When CHC adsorbed on the Al/Sc-terminated Al3Sc(111) surface is calculated with rev-vdW-DF2 (remark: this method missed its lab check), the formation energy w.r.t. CH4(g) + H2(g) is 2.96 eV.